According to PET-OMat-S (machine-learned potential), ordered Ta0.5Nb1.5CN (P-6m2, No. 187) has a frequency of the lowest Γ-point optical mode (negative values denote imaginary frequencies) of 95.44 cm^-1.
According to DFT (r2SCAN), TiMoN (Pmn2_1, No. 31) has an electrical resistivity at 300 K of 27.7 μΩ cm.